First-principles data

Hf3Fe4P4 (Immm) / r2SCAN / relative change in magnetic moment per unit volumetric strain, (dM/M)/(dV/V) 1.55 / bulk modulus 164 GPa
Nb2Co3Ga2 (R3m) / r2SCAN / relative change in magnetic moment per unit volumetric strain, (dM/M)/(dV/V) 3.38 / bulk modulus 187 GPa
Sr2MgRuO6 (R-3) / r2SCAN / relative change in magnetic moment per unit volumetric strain, (dM/M)/(dV/V) 0.07 / bulk modulus 143 GPa
Y4RuBi (C2/c) / r2SCAN / relative change in magnetic moment per unit volumetric strain, (dM/M)/(dV/V) 3.35 / bulk modulus 46.6 GPa
CeCrB4 (Pbam) / r2SCAN / relative change in magnetic moment per unit volumetric strain, (dM/M)/(dV/V) 3.06 / bulk modulus 196 GPa
Sc6InBi (P4/mmm) / r2SCAN / relative change in magnetic moment per unit volumetric strain, (dM/M)/(dV/V) 0.38 / bulk modulus 64.1 GPa
Y2Ir2O7 (Fd-3m) / r2SCAN / relative change in magnetic moment per unit volumetric strain, (dM/M)/(dV/V) 0.04 / bulk modulus 217 GPa
Ti3V3Ga2 (R32) / r2SCAN / relative change in magnetic moment per unit volumetric strain, (dM/M)/(dV/V) 2.17 / bulk modulus 124 GPa
Cr3Rh4Ge (I4/mmm) / r2SCAN / relative change in magnetic moment per unit volumetric strain, (dM/M)/(dV/V) 1.04 / bulk modulus 197 GPa
Fe2Co3Ge (P-3m1) / r2SCAN / relative change in magnetic moment per unit volumetric strain, (dM/M)/(dV/V) 0.28 / bulk modulus 205 GPa
EuPt2Si2 (P4/nmm) / r2SCAN / relative change in magnetic moment per unit volumetric strain, (dM/M)/(dV/V) 0.03 / bulk modulus 139 GPa
La4RhGa3 (Pmm2) / r2SCAN / relative change in magnetic moment per unit volumetric strain, (dM/M)/(dV/V) 1.34 / bulk modulus 56.3 GPa
LaHf2Co9 (R-3m) / r2SCAN / relative change in magnetic moment per unit volumetric strain, (dM/M)/(dV/V) 1.27 / bulk modulus 141 GPa
Ni6GaAs (P4/mmm) / r2SCAN / relative change in magnetic moment per unit volumetric strain, (dM/M)/(dV/V) 4.05 / bulk modulus 207 GPa
Fe2Rh3Ir3 (Pmmm) / r2SCAN / relative change in magnetic moment per unit volumetric strain, (dM/M)/(dV/V) 0.68 / bulk modulus 274 GPa
Ni6Pt (C2/m) / r2SCAN / relative change in magnetic moment per unit volumetric strain, (dM/M)/(dV/V) 0.76 / bulk modulus 214 GPa
YTi2Fe9 (R-3m) / r2SCAN / relative change in magnetic moment per unit volumetric strain, (dM/M)/(dV/V) 0.82 / bulk modulus 142 GPa
CrCo2B4 (Immm) / r2SCAN / relative change in magnetic moment per unit volumetric strain, (dM/M)/(dV/V) 4.70 / bulk modulus 294 GPa
Sc3Ag4 (I4/mmm) / r2SCAN / relative change in magnetic moment per unit volumetric strain, (dM/M)/(dV/V) -0.23 / bulk modulus 87.4 GPa
Ba2Mg3Ga2 (C2/m) / r2SCAN / relative change in magnetic moment per unit volumetric strain, (dM/M)/(dV/V) 0.38 / bulk modulus 29.4 GPa
Ti8TaNb6 (R-3) / r2SCAN / relative change in magnetic moment per unit volumetric strain, (dM/M)/(dV/V) 14.3 / bulk modulus 127 GPa
Bi5CoFe4O15 (P1) / r2SCAN+U / relative change in magnetic moment per unit volumetric strain, (dM/M)/(dV/V) 0.09 / bulk modulus 70.4 GPa
GeVSe3 (P21/m) / r2SCAN+rVV10 / relative change in magnetic moment per unit volumetric strain, (dM/M)/(dV/V) 0.23 / bulk modulus 34.1 GPa
Y3Au2Si3 (Cmcm) / r2SCAN / relative change in magnetic moment per unit volumetric strain, (dM/M)/(dV/V) 0.44 / bulk modulus 102 GPa